DFT results

[r²SCAN shifted to the HSE06 gap+SOC] Ag₃Bi₃SnS₈ [R3̄m, #166]: calculated blueshift of the absorption onset from the bandgap = 0.58 eV, direct absorption edge (α = 10 μm⁻¹) = 1.74 eV, 589 nm absorption coefficient due to k-conserving transitions = 28 per μm, theoretical maximum power conversion efficiency of a 0.5 μm thick solar cell from direct absorption = 17.2 %
[r²SCAN shifted to the HSE06 gap] YPdTeO₆ [P3̄1c, #163]: calculated blueshift of the absorption onset from the bandgap = 0.09 eV, direct absorption edge (α = 10 μm⁻¹) = 2.29 eV, 589 nm absorption coefficient due to k-conserving transitions = 0.00 per μm, theoretical maximum power conversion efficiency of a 0.5 μm thick solar cell from direct absorption = 12.3 %